When Ca₃CTe [P1̄, triclinic] is calculated with r2SCAN meta-GGA, the average volume per atom is 30.5 Å³/atom.
When Mn₂FeIr [P4/mmm, tetragonal] is calculated with r2SCAN meta-GGA, the average volume per atom is 13.2 Å³/atom.
We ran r2SCAN+rVV10 on Cr2SnTe5 [P21/m] and found that its average volume per atom is 27.4 Å³/atom.
When ZrAu2Al2 [P-3m1] is calculated with r2SCAN meta-GGA, the average volume per atom is 19.5 Å³/atom.
When PtGaAlO₅ [P1̄, triclinic] is calculated with r2SCAN meta-GGA, the average volume per atom is 9.7 Å³/atom.
We ran r2SCAN meta-GGA on Pd₃C₂ [C2/m, monoclinic] and found that its average volume per atom is 12.9 Å³/atom.
We ran r2SCAN+U on KFe₅Ti₅F₃₆ [P2/m, monoclinic] and found that its average volume per atom is 15.1 Å³/atom.
When Al₂RhSe₅ [Pmn2₁, orthorhombic] is calculated with r2SCAN+rVV10, the average volume per atom is 23.3 Å³/atom.